At the rev-vdW-DF2 level, V_Ta⁰ in Ge3Si3Ta2W (space group C2) (supercell of 27 atoms) shows a density of states within about 0.4 eV of the Fermi level of 0.304 states/eV per atom.
At the r²SCAN+SOC level, W_Hf in ordered Hf0.2Ti0.8C (space group R-3m) (substitution level 1/4) shows a density of states within about 0.4 eV of the Fermi level of 0.168 states/eV per atom.